SiO2: α-quartz with 1 B, 2 O and 1 H added, structure e14843 was studied in PBEsol, where its energy referenced to the starting point equals -13.16 eV.
Within RPBE, the (0001) surface plane of MgTl in R-3m (remark: relaxed again to a c axis 6% longer than its try's) is found to have a H adsorption energy (RPBE) of 0.55 eV.